Calculated properties

Within r2SCAN+rVV10, NH₂/c-TaN(100), clean surface, distorted (molecular adsorption, coverage 0.65 nm⁻²) (remark: the thin slab distorts; the surface is metastable, as it has a lower form) is found to have a shortest bond from adsorbate N to surface Ta of 2.25 Å and a largest change in N-H bond length on adsorption of -0.012 Å.